compound & symmetry & system & functional & (110) out-of-plane strain [%] \\
\hline
tetragonal KNaTa$_2$O$_6$ & P4/mmm & biaxially strained by -2.4% in the (110) plane & PBE & 1.682 \\
tetragonal K$_2$NaScF$_6$ & P4/mmm & biaxially strained by +0.8% in the (110) plane & PBE & -0.416 \\
tetragonal BaCaTi$_2$O$_6$ & P4/mmm & biaxially strained by +3% in the (110) plane & r²SCAN & -1.732 \\
MnFeNi6 & P4/mmm & +2.4% biaxial strain in the (110) plane & PBE & -1.300 \\
tetragonal ZrO$_2$ & P4$_2$/nmc & biaxially strained by -2.4% in the (110) plane & PBE & 0.983 \\
tetragonal TiVO$_4$ & I-4m2 & biaxially strained by +1.5% in the (110) plane & PBEsol & -1.573 \\
tetragonal RhPt & P4/mmm & biaxially strained by +0.8% in the (110) plane & PBEsol & -0.890 \\
Hf2BaSrO6 & P4/mmm, No. 123 & (110) biaxial strain, ε = -0.8% & PBE & 0.530 \\
tetragonal YSc$_2$N$_3$ & I4/mmm & biaxially strained by -1.5% in the (110) plane & PBEsol & 0.760 \\
chalcopyrite CuInSe2 & I-42d & +1% biaxial strain in the (110) plane & PBE & -0.816 \\